DFT results

tetragonal ordered LaZn₂Ga₀.₅Al₁.₅ [#115] | r²SCAN+SOC | DOS within ~0.4 eV of EF 0.286 states/eV per atom
monoclinic LuVO₄ [#15], Ga-for-vanadium substitution (Ga_V), 1/4 substitution | hybrid DFT (HSE06) | a-axis lattice constant 5.018 Å | unit-cell edge length c 11.05 Å | average distance from the dopant site to its 4 nearest neighbors 1.862 Å | lattice volume change on a per-atom basis 1.970 %
Ga3BNAs3 [P1], neutral As vacancy (next to 4 Ga), 32-atom cell, from the pure elements | hybrid DFT (HSE06) (remark: doubtful: it includes the strain energy of another functional's geometry) | formation energy 1.3 eV
rock salt TmAs [#225] | hybrid DFT (HSE06) | DOS within ~0.2 eV of EF 1.387 states/eV per atom | spin polarisation in the vicinity of the Fermi level -73.69 % | maximum spin magnetic moment on a single atom 1.484 μB
trigonal Ba₂NH [#164], As-for-N substitution (AsN), 1/9 substitution | DFT (LDA) (remark: doubtful: it includes the strain energy of another functional's geometry) | substitution energy 0.5 eV
trigonal TaPt₂S₃Se₃ [#156], neutral O interstitial defect (Oᵢ), supercell size: 36 atoms | r²SCAN+D3(BJ) | DOS within ~0.4 eV of EF 0.146 states/eV per atom
cubic Ti₆Al₂N [#225], Hf-for-Ti substitution (HfTi), 1/24 substitution | hybrid DFT (HSE06) (remark: doubtful: the cells may differ in a second way, such as a distortion that only some of them made, so their differences needn't come from the stated change) | substitution energy 0.1 eV
scheelite-type SrCrO₄, (001) facet, 6.1 Å slab | DFT (r2SCAN) | E_vac − E_CBM 4.4 eV